First-principles data

disordered RuO2 on Ru(0001) with an OH density of 3.8 nm⁻² (ruthenium native-oxide model), H2O adsorbed on a full inhibitor layer of acetylacetone (enol) (bound by Hacac + OH* → C5H7O2* + H2O; 2.5 per nm²), 1.57 nm² cell | rev-vdW-DF2//r2SCAN+rVV10 (remark: r2SCAN+rVV10 missed its lab check on layers' densities and losses; its electronic state is in doubt; one patch of a glass that a learned potential made) | molecular ΔE_ads (negative for binding): -0.99 eV
bare Mo(110), MoCl5 adsorbed on a full inhibitor layer of iodoethane (bound by EtI → C2H5* + I*; 2.6 per nm²), 1.54 nm² cell | optB88-vdW//r2SCAN+rVV10 (remark: not checked against measurements; the inhibitors move aside, over an unknown barrier) | molecular ΔE_ads (negative for binding): -3.98 eV
wurtzite-type CoO(0001) surface with a bridging OH coverage of 5.7 nm⁻² (model of the native oxide of Co), MoCl5 adsorbed on a full inhibitor layer of butylphosphonic acid (bound by BuPO3H2 → PC4H10O3* + H*; 2.8 per nm²), 1.40 nm² cell | HSE06-D3(BJ)//r2SCAN+rVV10 (remark: not checked against measurements) | molecular ΔE_ads (negative for binding): -1.40 eV
H-passivated Ge(100)-2×1 with each dimer atom bonded to one H, SiHCl3 adsorbed, 1.28 nm² cell | r2SCAN+rVV10 (remark: not checked against measurements) | molecular ΔE_ads (negative for binding): -0.32 eV